Simulation summary

crystal & symmetry & functional & result \\
\hline
TmPS & Pnma & r²SCAN & field gradient Vzz (P) -11.4 ×10²¹ V/m²; field gradient's asymmetry (P) 0.55 \\
ZnBeS2 & Pmn21 & r²SCAN & field gradient Vzz (Zn) -0.56 ×10²¹ V/m²; field gradient's asymmetry (Zn) 0.18; quadrupole coupling size (Zn) 1.65 MHz; highest NQR line (Zn) 0.493 MHz; field gradient Vzz (Be) -0.06 ×10²¹ V/m²; field gradient's asymmetry (Be) 0.26 \\
La2Ag4In5 & Immm & r²SCAN & field gradient Vzz (La) 4.97 ×10²¹ V/m²; field gradient's asymmetry (La) 0.27; quadrupole coupling size (La) 24.8 MHz; highest NQR line (La) 5.27 MHz; field gradient Vzz (Ag) -5.08 ×10²¹ V/m²; field gradient's asymmetry (Ag) 0.27 \\
U3RhRb2O12 & R-3m & r²SCAN & distance to the next valence band of its spin 0.00 eV \\
Zn3RhLa & P21/m & r²SCAN & interband ε2 (3 eV) 15; interband ε2 (5 eV) 7.0 \\
Ga3Zn2Ba4 & C2/m & r²SCAN & shear modulus 14.3 GPa; Young's modulus 35.9 GPa; Poisson ratio 0.26; density 5.24 g/cm³; hydrostatic bulk modulus 24.3 GPa; universal anisotropy index 0.56 \\
Mg5Ga4Al & P4/mmm & r²SCAN & interband ε2 (0.5 eV) 30; interband ε2 (0.75 eV) 13; interband ε2 (1 eV) 17; interband ε2 (1.25 eV) 34; interband ε2 (1.5 eV) 17; interband ε2 (2 eV) 26 \\
EuBrCl2 & Pm & r2SCAN+rVV10 & band centre from the Fermi level (filled shells, Cl 3p) -1.93 eV \\